Calculated properties

crystal	case	method	remark	result
CH₃CHCHCH₂* → CH₂CHCHCH₂* + H* on Ru(0001)	-	harmonic transition-state theory on optB88-vdW//rev-vdW-DF2	the same calculation in rev-vdW-DF2 missed its lab check on barriers	log10 of the rate constant of the forward reaction in s⁻¹ at 200 °C 9.4; log10 of the rate constant of the forward reaction in s⁻¹ at 300 °C 10.0; log10 of the rate constant of the forward reaction in s⁻¹ at 400 °C 10.4; log10 of the backward rate constant in site⁻¹ s⁻¹ at 300 °C and unit coverages 6.8
reaction SiH4* → SiH3* + H* on Si-terminated tetragonal MoSi2(112) precovered with 4.0 N(CH3)2 per nm²	supercell area of 1.24 nm²	harmonic transition-state theory on rev-vdW-DF2	this method missed its lab check on clean surfaces' barriers; the saddle has no imaginary mode on a rigid slab	log10 of the rate constant of the forward reaction in s⁻¹ at 200 °C 0.9; log10 of the rate constant of the forward reaction in s⁻¹ at 300 °C 2.5; log10 of the rate constant of the forward reaction in s⁻¹ at 400 °C 3.7; base-10 logarithm of the reaction probability per incident gas molecule at 300 °C, if not blocked by the layer -9.4
CH₄* → CH₃* + H* on Cu(111)	-	harmonic transition-state theory on optB88-vdW//rev-vdW-DF2	the same calculation in rev-vdW-DF2 missed its lab check on barriers	log10 of the rate constant of the forward reaction in s⁻¹ at 200 °C -4.7; log10 of the rate constant of the forward reaction in s⁻¹ at 300 °C -2.0; log10 of the rate constant of the forward reaction in s⁻¹ at 400 °C -0.1; log10 of the backward rate constant in site⁻¹ s⁻¹ at 300 °C and unit coverages 7.3; log10 of the reaction probability per gas-surface collision at 300 °C -13.2
reaction Mo(CH2CHCH2)(Cp)* → Mo(CH2CHCH2)* + (Cp)* on Mo(111)	-	harmonic transition-state theory on optB88-vdW//rev-vdW-DF2	the same calculation in rev-vdW-DF2 missed its lab check on barriers; DFT didn't follow the whole path	log10 of the rate constant of the forward reaction in s⁻¹ at 200 °C 2.8; log10 of the rate constant of the forward reaction in s⁻¹ at 300 °C 4.6; log10 of the rate constant of the forward reaction in s⁻¹ at 400 °C 5.8; log10 of the backward rate constant in site⁻¹ s⁻¹ at 300 °C and unit coverages 0.9